crystal & case & method & remark & result \\
\hline
a-SiO$_2$ (4.1 OH/nm²) & band of the antisymmetric deformation of CH3 bonded to N (mixed with the antisymmetric deformation of CH3 bonded to C; 5 modes per cell) at the reacting site before the step O-H* + O-Hf(NEtMe)3* → (O)2Hf(NEtMe)2* + HNEtMe (earlier: Hf(NEtMe)4 binds at O-H and loses NEtMe as HNEtMe), 1.5 nm² cell & DFT-PBEsol & such values missed their lab check in r2SCAN+rVV10; one small patch, and a learned potential made the glass & harmonic wavenumber (intensity-weighted mean) 1431 cm-1 \\
Si(100)-(2×1)-H phase with all dimers doubly occupied as H–Si–Si–H & band of the antisymmetric Mo-Cl stretch of Cl bonded to Mo (the higher in wavenumber of 2 such; one mode per cell) at the reacting site after the step Si-H* + MoCl5 → Si-MoCl4* + HCl, 1.2 nm² cell & DFT-PBEsol & the product may have lower forms & harmonic wavenumber 436 cm-1 \\